Simulation summary

With detailed balance with unit sticking on optB88-vdW//rev-vdW-DF2, we obtain for Mo(321) with adsorbed SiH₃OH (remark: the same calculation in rev-vdW-DF2 missed its lab check on binding energies; some starts fell apart, so it may be short-lived) a desorption rate constant at 200 °C, log10(k/s⁻¹) of -5.9, a desorption rate constant at 300 °C, log10(k/s⁻¹) of -1.7 and a desorption rate constant at 400 °C, log10(k/s⁻¹) of 1.1.
Calculations on MoO2Cl2 adsorbed on a full inhibitor layer of HCOOH (bound by HCOOH + OH* → CHO2* + H2O; 4.5 per nm²), less one molecule per cell, on amorphous Al2O3 with 7.2 OH per nm² (1.11 nm² cell, gas at 10 Pa) with transition-state theory on rev-vdW-DF2//r²SCAN+rVV10 (remark: not checked against measurements; one patch of a glass that a learned potential made; the slab has a lower form; with estimated vibrations) yield a log10 θeq of the intact molecule at 400 °C, neglecting reactions of -8.7.
With r²SCAN+rVV10, we obtain for an O atom (in C7H12HfNO; bonded to H and Hf, and to Zr of the surface; accepting an H bond from O) of the adsorbed product of the step O-Hf(C5H5)(NMe2)2* + H2O → O-Hf(C5H5)(NMe2)(OH)* + HNMe2 (earlier: HfCp(NMe2)3 binds at O-H and loses NMe2 as HNMe2) on hydroxylated monoclinic ZrO2(-111), with 4.5 bridging OH per nm² (coverage 0.75 per nm²) (remark: the product may have lower forms) a d_O-H of 0.96 angstrom, a d_O-Hf of 2.09 angstrom, an O(adsorbate)-Zr(surface) bond distance of 2.28 angstrom, a H···A contact length of the accepted hydrogen bond (D = O) of 2.18 angstrom and a height relative to the topmost heavy atom of the surface before adsorption of 0.6 angstrom.
Calculations on Si-doped monoclinic Hf₀.₅Zr₀.₅O₂ (P21/c) with 6.25% of cation sites doped and uncompensated O vacancies on 3.12% of O sites (zero external stress, random alloy modelled by one Hf₁₅Zr₁₅Si₂O₆₂ SQS) with r²SCAN+rVV10 yield an average QTAIM atomic charge of Si of 2.21 e, an average QTAIM atomic charge of Hf of 2.71 e, an average QTAIM atomic charge of Zr of 2.64 e and an average QTAIM atomic charge of O of -1.37 e.
Calculations on the cleavage of the Si–O bond by HF in water for the Si(OH)₃-OSiH₃ cluster model of SiO₂ (with 3 extra explicit water molecules and 1 M etchant, via an associative route) with ωB97M-V/C-PCM//B3LYP-D4 (remark: this method missed its lab check) yield a Gibbs energy change ΔG for forming the prereaction complex from the separated reactants at 25 °C of 19.2 kJ mol⁻¹, a ΔG(separated reactants → TS1) for Si-F formation with 2 H transfers at 25 °C of 67.5 kJ mol⁻¹, a G(first intermediate, adduct) − G(separated reactants) at 25 °C of 39.2 kJ mol⁻¹, a relative free energy at 25 °C of the adduct formed as the second intermediate, with the sum of the isolated reactants set to zero of 40.1 kJ mol⁻¹ and a ΔGPC relative to isolated reactants (T = 25 °C) of 13.2 kJ mol⁻¹.
With HSE06 on r²SCAN geometries, we obtain for an O atom (bonded to 1 In and 2 Ga; 2.88 Å from the defect) at interstitial H (charge -1; as a hydroxyl; nearest metals Ga at 2.4 Å, Zn at 2.8 Å, In at 2.9 Å, Ga at 3.0 Å and Ga at 3.2 Å) in low-density a-InGaZnO₄ (ρ = 5.24 g/cm³) (remark: such values missed their lab check; a learned potential made the glass; it may ionize in a larger cell; metals trap two of the electrons, and in HSE06 such forms are almost never as stable as charge +1; includes a lasting rearrangement of the glass) a ¹⁷O quadrupolar coupling constant C_Q of 4.52 MHz.
With PBEsol on rescaled r²SCAN geometries, we obtain for P trapped at a vacancy in Rh (Fm-3m) (P next to 12 Rh, including the vacancy's formation, P taken from PH3 with release of H2) (remark: not checked against measurements) a heat of solution without zero-point correction of -0.46 eV.
With harmonic transition-state theory on optB88-vdW//rev-vdW-DF2, we obtain for the reaction MoOCl2* → MoCl2* + O* on Si-terminated tetragonal MoSi2(112) (remark: the same calculation in rev-vdW-DF2 missed its lab check on barriers) a log10 of the forward rate constant in s⁻¹ at 200 °C of 9.7, a log10 of the forward rate constant in s⁻¹ at 300 °C of 10.2, a log10 of the forward rate constant in s⁻¹ at 400 °C of 10.6 and a log10 of the reverse rate constant in s⁻¹ at 300 °C, per site at unit coverages of 5.1.
Calculations on the unimolecular decomposition of AuCl₃(g) to AuCl₂(g) and Cl(g) with ωB97M-V//ωB97X-D3(BJ) (remark: not checked against measurements) yield a bond dissociation energy (BDE) at 0 K of 1.30 eV.
With LAK, we obtain for YIrGe₂ (No. 71) (r2SCAN-optimized geometry with lattice parameters a < b < c) a G/A (ballistic) across (001) of 0.186 ×10¹⁵ S/m², a G/A (ballistic) across (100) of 0.423 ×10¹⁵ S/m², a G/A (ballistic) across (010) of 0.182 ×10¹⁵ S/m², a G/A (ballistic) across (110) of 0.399 ×10¹⁵ S/m², a G/A (ballistic) across (101) of 0.419 ×10¹⁵ S/m² and a G/A (ballistic) across (011) of 0.186 ×10¹⁵ S/m².
Calculations on an orthorhombic (Pca2_1) Hf₀.₅Zr₀.₅O₂(111) ferroelectric capacitor with Ru(0001) electrodes at zero bias (film thickness 6 cation planes, ordered cation arrangement, misfit strain taken up by hcp Ru, sharp interfaces, no domain walls, P measured from cubic fluorite, O-rich upper interface (+1/4 per outermost cation), P toward the lower interface) with HSE06 band edges on the r²SCAN+rVV10 line-up (remark: this method missed its lab check) yield a conduction-band offset from the electrode Fermi level (P away from the interface) of 2.32 eV, an electron Schottky barrier height with polarization pointing toward the interface of 2.47 eV, a p-type SBH (polarization away from the interface) of 3.41 eV and a Φp (P pointing toward the interface) of 3.27 eV.
Calculations on the initial uptake of tricarbonyl(trimethylenemethane)ruthenium after the inhibitor butanal (100 Pa; a full layer wherever it stays) on clean Mo(110) surface versus an a-SiO₂ surface with 4.1 OH groups per nm² (precursor pressure at the surface 10 Pa) with transition-state theory on optB88-vdW//r²SCAN+rVV10 (no better than guessing on published processes) (remark: r2SCAN+rVV10 missed its lab check on sticking probabilities; first steps on ideal surfaces, not a film's selectivity; one patch of a glass that a learned potential made; the limits are for a further step that takes 1 s or no time; the reference surface relaxed to a lower form; the slab has a lower form; this approach missed its lab check on selectivity; uptake on Mo(110) may be too high) yield a lower estimate of log10 of the relative uptake rate, Mo(110) vs. SiO₂, at T = 250 °C of -28.5, a lower estimate of log10 of the relative uptake rate, Mo(110) vs. SiO₂, at T = 350 °C of -24.1, an upper bound for the uptake rate on Mo(110) relative to that on SiO₂, as log10, at 250 °C of -26.2 and an upper bound for the uptake rate on Mo(110) relative to that on SiO₂, as log10, at 350 °C of -20.2.
Calculations on the aqueous conversion of [Zn(CH3S)(H2O)4]⁺ (distorted trigonal bipyramidal, singlet, ligand bound by 1 thiol S) to [Zn(CH3S)(H2O)5]⁺ (octahedral, singlet, ligand bound by 1 thiol S) (balanced by liquid water; ligand, in any protonation state: methanethiolate) with LC-ωPBE-D3(BJ)/SMD//B3LYP-D4 with no outer waters (remark: not checked against measurements) yield a ΔG° at 25 °C of 12.4 kJ mol⁻¹.
With PBE0-D3(BJ)//ωB97X-D3(BJ), we obtain for the gas-phase dissociative electron attachment e⁻ + Ru(EtCp)Et(CO) → Ru(EtCp)(CO)⁻ + C2H5 (remark: not checked against measurements) a thermochemical threshold at 0 K of 1.73 eV.
With optB88-vdW//rev-vdW-DF2, we obtain for the elementary step CH₂CCHCCH* → CH₂CCHC* + CH* on θ-CuAl₂(001) with Al termination (remark: the same calculation in rev-vdW-DF2 missed its lab check) an activation barrier relative to the adsorbed reactant of 1.16 eV and an apparent activation energy relative to the gas-phase reactant of -2.34 eV.
Calculations on the reaction [BiCl(H₂O)₇]²⁺ ⇌ [BiCl(OH)(H₂O)₄]⁺ + 2 H₂O + H⁺ in aqueous solution with ωB97M-V/SMD//B3LYP-D4 with 12 explicit outer waters plus a DLPNO-CCSD(T) correction found without them (remark: the same calculation in ωB97M-V/SMD missed its lab check; the method's mean absolute error on like measurements is 1.9 log units) yield an acid dissociation exponent at 25 °C of 0.7.
Calculations on an ordered monolayer of the phosphonic acid C6H7O3P (R-PO(OH)2 → RPO3H* + H*, R = phenyl, H* on a surface anion) on bare monoclinic WO3(001) with BEEF-vdW on rev-vdW-DF2 geometries (remark: this kind of calculation missed its lab check; at one density or more, protons moved, so the layer isn't quite the equation's product) yield a most favorable packing density by energy per molecule (1.84 or 3.69) of 1.84 molecules/nm².
Calculations on gaseous SeH(NCO) (name: hydrido(isocyanato)selenium) with ωB97M-V//ωB97X-D3(BJ) yield a Se 4p weight in the excess-electron MO of the relaxed anion of 41 %, a N 2p weight in the excess-electron MO of the relaxed anion of 31 %, an O 2p weight in the excess-electron MO of the relaxed anion of 16 %, a C 2p weight in the excess-electron MO of the relaxed anion of 6 % and a root-mean-square radius of the excess electron's orbital at the optimized anion geometry of 2.1 angstrom.
With rev-vdW-DF2//r²SCAN+rVV10, we obtain for AlN(10-10) with one OH on each top Al and one H on each top N, with adsorbed AlCl₃ (molecularly adsorbed at 1.08 per nm²) (remark: not checked against measurements; counts from the monomer, though the vapour can be largely dimers; the surface is metastable, as it has a lower form; a bond of the surface opens) an electronic adsorption energy ΔE_ads, exothermic negative of -2.06 eV.
With PW6B95-D3(BJ)//ωB97X-D3(BJ), we obtain for the gas-phase reaction NbBr₅ + CH₃OH → Nb(CH₃O)Br₄ + HBr (remark: the same calculation in ωB97M-V missed its lab check on transition metals' reaction enthalpies) a reaction enthalpy ΔHr (298 K) of -33.4 kJ mol⁻¹.
With r²SCAN+rVV10, we obtain for zincblende Al₀.₇₅Sc₀.₂₅N with 50% Ga cation substitution (zero external stress, random alloy modelled by one Ga₂₄Sc₁₂Al₁₂N₄₈ SQS) an effective coordination of N atoms of 3.9 and an average bond length of N of 1.963 angstrom.
With DFT-PBEsol, we obtain for rutile TiO2 with 2 Al for Ti and 1 O vacancy in 24 formula units (lowest arrangement found, stress-free, space group Cm, the ideal rutile cell's axes a ≤ b) (remark: not checked against measurements; functionals disagree on whether it's polar; undoped rutile TiO2 comes out much too soft; includes local shifts around the defects) a polar displacement parallel to a averaged over titanium sites of 0.010 angstrom, an average b-axis polar displacement of titanium atoms of 0.010 angstrom and an average c-axis polar displacement of titanium atoms of 0.011 angstrom.
With ωB97M-V/SMD//B3LYP-D4 with 12 explicit outer waters, we obtain for [Cu(NO₃)(H₂O)₃] (solvent: water) (tetrahedral, singlet, ligand bound by 1 O; ligand, in any protonation state: nitrate) a total IAO charge of the explicit outer hydration shell of 0.10 e.
Calculations on an O atom (in C2H5O3Zn; bonded to O and Zn) of the adsorbed product of the step O-ZnEt* + O3 → O-Zn(OOOEt)* (earlier: ZnEt2 binds at O-H and loses Et as C2H6) on hydroxyl-covered wurtzite-type ZnO(0001) bearing 5.6 bridge-bonded OH groups per square nanometer (areal coverage of 0.92 per square nanometer) with r²SCAN ΔSCF on r²SCAN+rVV10 geometries (remark: its lab check passed, but had no case like this; the slab has an unscreened polarization field; the slab's own field lowers the top's lines by roughly 0.2 eV against the substrate's; the product may have lower forms) yield an O 1s core-level binding energy (CLBE, from the surface's pre-adsorption vacuum level, aligned to one measured peak) of 535.05 eV, an O 1s binding energy shift relative to the substrate peak of 1.77 eV and a ΔBE_initial(O 1s) vs. substrate peak of 0.85 eV.
Calculations on H replacing N (H_N) in Si₂CN₄ (No. 41) (substitutional site 8b, coordination number 1 with C ligands, mean bond length at the site 1.21 Å) with DFT-HSE06 (remark: the carriers may be the host's own; a charge may not be stable; the host's gap may be too narrow) yield an ε(0/-2) − Ev of 4.64 eV and an Ec − ε(0/-2) of 1.17 eV.
Calculations on an orthorhombic (Pca2_1) Hf₀.₅Zr₀.₅O₂(001) ferroelectric capacitor with Pt(110) electrodes at zero bias (idealized single-domain stack with sharp interfaces, ordered alloy film of 8 cation planes, its in-plane lattice imposed on cubic close-packed Pt, polarization taken as the change from cubic fluorite) with r²SCAN+rVV10 (remark: the same calculation in HSE06 missed its lab check; the electrode is strained by up to 5.7%; an electrode reconstructed) yield a conduction-band offset from the electrode Fermi level (P away from the interface) of 2.61 eV, an electron Schottky barrier height with polarization pointing toward the interface of 3.09 eV, a p-type SBH (polarization away from the interface) of 2.00 eV and a Φp (P pointing toward the interface) of 1.53 eV.
With scalar-relativistic MP2, we obtain for a free pair of neutral rubidium and barium atoms (lowest potential curve found, separated-atom asymptote set to zero) (remark: not checked against measurements) an interatomic potential energy U(r) at r = 1 Å of 274.1 eV, an interatomic potential energy U(r) at r = 1.1 Å of 192.4 eV, an interatomic potential energy U(r) at r = 1.2 Å of 137.1 eV, an interatomic potential energy U(r) at r = 1.3 Å of 98.20 eV, an interatomic potential energy U(r) at r = 1.4 Å of 71.04 eV and an interatomic potential energy U(r) at r = 1.5 Å of 51.81 eV.
Calculations on an In atom (bonded to 5 O; to 6 O without the defect; 3.31 Å from the defect) at interstitial H (charge -1; as H on metal; nearest metals Zn at 1.6 Å, Zn at 1.8 Å, In at 2.9 Å, Zn at 3.0 Å and In at 3.3 Å) in amorphous In-Ga-Zn oxide (In:Ga:Zn = 1:1:4) with DFT-r2SCAN (remark: such values missed their lab check, which had only other elements; a learned potential made the glass; usually not the lowest form at this charge) yield a quadrupole coupling constant C_Q of ¹¹⁵In of 250 MHz and an EFG asymmetry parameter η of 0.87.
Calculations on the gas-phase reaction IrCl(cod) → IrCl + cod (cod: 1,5-cyclooctadiene) with a collision-limit estimate on r²SCAN-D4//PBE0-D3(BJ) (remark: not checked against measurements; spin-orbit coupling is treated only roughly) yield an upper bound on log10(k∞/s⁻¹) at 200 °C of -29.3, an upper bound on log10(k∞/s⁻¹) at 300 °C of -20.8 and an upper bound on log10(k∞/s⁻¹) at 400 °C of -14.8.
Calculations on one Ar atom in BPSG oxide with atomic ratios B/Si = 3/14 and P/Si = 2/14 (simulation cell Si₂₈B₆P₄O₇₅) (most stable location in one simulation box, center-to-nearest-atom distance in undisturbed glass: 3.1 Å, shortest contact: Ar···O 3.19 Å) with rev-vdW-DF2 on r²SCAN+rVV10 geometries (remark: not checked against measurements; the glass is a bond-switching model) yield a solution energy (relative to the free gas, negative if bound) of -0.20 eV.
With ωB97M-V/SMD//B3LYP-D4, we obtain for the intermediate in the aqueous cleavage of the Si-C bond of Si(OH)3-CH3 (a cluster model of a low-k organosilicate) by water (3 further explicit waters, in pure water, associative path; at this point: adduct) a Si-C Wiberg bond order (bond to the leaving group) of 0.76, an IAO charge on the central Si atom of 1.78 e and a partial charge on the leaving carbon from intrinsic atomic orbital analysis of -0.92 e.
With DFT-PBEsol, we obtain for polar orthorhombic (Pca21) Hf₀.₅Zr₀.₅O₂ with Y on 12.5% of the cation sites and compensating vacancies on 3.12% of the O sites (film orientation (001), 0% biaxial strain, Hf₁₄Zr₁₄Y₄O₆₂ simulation cell, one quasi-random structure) (remark: not checked against measurements) an a-axis length of 5.245 angstrom, a lattice constant b of 5.073 angstrom and a lattice constant c of 5.119 angstrom.